Simulation summary

crystal	case	method	remark	lattice constant along the metal–oxygen chains [Å]	periodicity along the halogen-bridged axis [Å]	thickness t between the top and bottom planes of atoms [Å]	dimerization, long minus short halogen-bridged metal–metal distance [Å]	2D electric polarization in the plane of the sheet [pC/m]	effective charge from the dipole moment per metal atom divided by its polar displacement [e]
monolayer NbOI2 in the NbOI2-type structure	at -2% strain along the halogen-bridged axis with the other axis held, relaxed from a polar start	GGA-PBEsol	not checked against measurements	3.860	7.317	4.59	1.201	52	10.4